Calculated properties

Q: What does DFT (r2SCAN) give for GaBi2TlO6 (R3)?
A: The electric field gradient Vzz at Tl is 23.2 ×10²¹ V/m², the electric field gradient asymmetry η at the thallium nucleus is 0.00, the electric field gradient Vzz at Ga is 3.18 ×10²¹ V/m², the electric field gradient asymmetry η at the gallium nucleus is 0.00, the magnitude of CQ(Ga) is 13.1 MHz and the highest Ga NQR frequency is 6.56 MHz.

Task: estimate the DFT (r2SCAN) result for Zn2CuSr3 (Pnma).
Answer: electric field gradient Vzz at Cu 3.42 ×10²¹ V/m², electric field gradient asymmetry η at the copper nucleus 0.06, magnitude of CQ(Cu) 18.2 MHz and highest Cu NQR frequency 9.11 MHz

Q: What does DFT (r2SCAN) give for Sr2CdB2O6 (C2/m)?
A: The electric field gradient Vzz at B is 2.67 ×10²¹ V/m², the electric field gradient asymmetry η at the boron nucleus is 0.10, the magnitude of CQ(B) is 2.62 MHz and the highest B NQR frequency is 1.31 MHz.

Q: What does r2SCAN+rVV10 give for TlAgTe3 (C2/c)?
A: The electric field gradient Vzz at Tl is -13.0 ×10²¹ V/m², the electric field gradient asymmetry η at the thallium nucleus is 0.36, the electric field gradient Vzz at Ag is -15.2 ×10²¹ V/m² and the electric field gradient asymmetry η at the silver nucleus is 0.02.

Q: What does DFT (r2SCAN) give for CuBaF5 (C2/m)?
A: The electric field gradient Vzz at Ba is 5.20 ×10²¹ V/m², the electric field gradient asymmetry η at the barium nucleus is 0.98, the magnitude of CQ(Ba) is 29.7 MHz, the highest Ba NQR frequency is 17.0 MHz, the electric field gradient Vzz at Cu is 9.99 ×10²¹ V/m² and the electric field gradient asymmetry η at the copper nucleus is 0.30.

Task: estimate the r2SCAN+rVV10 result for NpLa2Rb3Se6 (C2/m).
Answer: electric field gradient Vzz at La 4.65 ×10²¹ V/m², electric field gradient asymmetry η at the lanthanum nucleus 0.01, magnitude of CQ(La) 23.2 MHz and highest La NQR frequency 4.96 MHz

Task: estimate the r2SCAN+rVV10 result for SbCl3F2 (antimony trichloride difluoride) (I4).
Answer: electric field gradient Vzz at Sb -13.7 ×10²¹ V/m², electric field gradient asymmetry η at the antimony nucleus 0.93, magnitude of CQ(Sb) 179 MHz and highest Sb NQR frequency 48.0 MHz

Q: What does DFT (r2SCAN) give for AlNiRh2 (P4/mmm)?
A: The electric field gradient Vzz at Rh is 0.51 ×10²¹ V/m², the electric field gradient asymmetry η at the rhodium nucleus is 0.32, the electric field gradient Vzz at Ni is 2.58 ×10²¹ V/m², the electric field gradient asymmetry η at the nickel nucleus is 0.00, the magnitude of CQ(Ni) is 10.1 MHz and the highest Ni NQR frequency is 5.06 MHz.

Q: What does r2SCAN+U give for Ba4ZnPu3O12 (P-1)?
A: The electric field gradient Vzz at Zn is -6.09 ×10²¹ V/m², the electric field gradient asymmetry η at the zinc nucleus is 0.22, the magnitude of CQ(Zn) is 18.0 MHz and the highest Zn NQR frequency is 5.34 MHz.

Q: What does DFT (r2SCAN) give for Zn8Au5Pd (I-4)?
A: The electric field gradient Vzz at Pd is -0.18 ×10²¹ V/m², the electric field gradient asymmetry η at the palladium nucleus is 0.00, the magnitude of CQ(Pd) is 2.82 MHz and the highest Pd NQR frequency is 0.845 MHz.

Task: estimate the r2SCAN+rVV10 result for ZrPa2Na2Se6 (C2/m).
Answer: electric field gradient Vzz at Na -0.16 ×10²¹ V/m², electric field gradient asymmetry η at the sodium nucleus 0.01, magnitude of CQ(Na) 0.393 MHz, highest Na NQR frequency 0.197 MHz, electric field gradient Vzz at Zr 2.35 ×10²¹ V/m² and electric field gradient asymmetry η at the zirconium nucleus 0.74

Task: estimate the DFT (r2SCAN) result for Pd2CaGe (Pnma).
Answer: electric field gradient Vzz at Ca 1.73 ×10²¹ V/m², electric field gradient asymmetry η at the calcium nucleus 0.62, magnitude of CQ(Ca) 1.70 MHz, highest Ca NQR frequency 0.350 MHz, electric field gradient Vzz at Pd 5.83 ×10²¹ V/m² and electric field gradient asymmetry η at the palladium nucleus 0.71